1. wurtzite GaN in P63mc, As on N's site next to Mn on Ga's site, charge 0, spin 2, about C3v symmetry, nucleus: As with 3 Ga at 2.30 Å and 1 Mn at 2.31 Å, part of the defect, 2.31 Å from the atom with the most spin: hybrid DFT (HSE06) eQV_zz/h at the ⁷⁵As nucleus 111 MHz, electric field gradient asymmetry parameter 0.00, ∫(ρ↑ − ρ↓) dV over the atom's Voronoi cell -0.198 electrons, s-orbital spin population in the atom's PAW sphere -0.013 electrons, l = 1 component of the spin population in the atom's PAW sphere -0.131 electrons, d-projected spin magnetization within the atom's PAW sphere 0.008 electrons
2. zinc-blende GaAs in #216, vacancy on the As sublattice complexed with a substitutional B impurity at the Ga site (V_As–B_Ga), charge 0, spin 1/2, about Cs symmetry, nucleus: As with 4 Ga at 2.44 to 2.50 Å, 6.59 Å from the atom with the most spin, mean of 2 alike: hybrid DFT (HSE06) (remark: this charge is never the stable one) eQV_zz/h at the ⁷⁵As nucleus -22.9 MHz, electric field gradient asymmetry parameter 0.59, ∫(ρ↑ − ρ↓) dV over the atom's Voronoi cell 0.006 electrons, s-orbital spin population in the atom's PAW sphere 0.002 electrons, l = 1 component of the spin population in the atom's PAW sphere 0.002 electrons